1. Ca2AuO2Br in R-3m, (11-20) face, 7.5 Å thin film: PBEsol EA 1.81 eV
2. CdZn3S3Te in Cm, (010) face, 9.9 Å thin film: r2SCAN EA 3.54 eV
3. Pb3Sn2SeTe4 in I4/mmm, (110) face, 12.6 Å thin film: HISS EA 3.55 eV
4. RbBS2 in R-3c, (10-11) surface, 11.2 Å film: r2SCAN EA 2.34 eV
5. Cs2CeI6 in Fm-3m, (111) surface, 20.3 Å film: r2SCAN EA 5.05 eV
6. CsPb2Cl5 in Immm, (100) face, 4.3 Å thin film: HLE16 EA 3.18 eV
7. PbClI in P3m1, sheet, 1 layer: HSE06 (remark: doubtful) EA 3.53 eV
8. Ca2AlTaO6 in P21/c, (010) surface, 8.1 Å film: rev-vdW-DF2 EA 2.94 eV
9. InAlSb2 in P-4m2, (100) surface, 15.7 Å film: PBEsol+D3 EA 3.95 eV
10. Ra2PdO3 in Immm, (010) surface, 8.2 Å film: MGGAC EA 2.22 eV
11. K3In2Br5 in I4/mmm, (110) face, 13.0 Å thin film: r2SCAN EA 2.03 eV
12. InAlS2 in Ima2, (010) face, 13.5 Å thin film: PBEsol EA 3.92 eV
13. LaIrSbO6 in P312, (11-20) face, 10.6 Å thin film: r2SCAN EA 5.23 eV
14. CdCo2F6 in P-31m, (10-10) face, 17.9 Å thin film: HSEsol (remark: doubtful: the cells may be in different spin or electronic states, so their differences needn't come from the stated change) EA 3.11 eV
15. ScCuO2, (11-20)-oriented film, about 10 Å thick, with aluminum in place of the outermost scandium: PBEsol EA 3.05 eV
16. YSeO3F in P21/c, (001) face, 10.6 Å thin film: rSCAN EA 3.26 eV
17. La2NiZnO6 in R-3, (11-20) face, 11.0 Å thin film: r2SCAN EA 5.53 eV
18. HfZrS3Se in C2/m, sheet, 3 layers: HSE06+D3 EA 5.14 eV
19. Zn2GaNO2 in Cmc21, (100) face, 14.4 Å thin film: HSE06 EA 3.51 eV
20. LiAlO2 in I41/amd, (110) face, 5.5 Å thin film: PBEsol EA 2.19 eV
21. BiIn3Te6, sheet: LDA EA 4.57 eV
22. Hf4TiSSe9 in Cm, atomically thin sheet, 1 ML: r2SCAN+rVV10 EA 5.39 eV
23. NaYTl2Cl6 in R-3, (11-20) face, 11.3 Å thin film: HSE06 EA 2.78 eV
24. TlSbO4 in Cmmm, (010) face, 10.8 Å thin film: AM05 EA 6.89 eV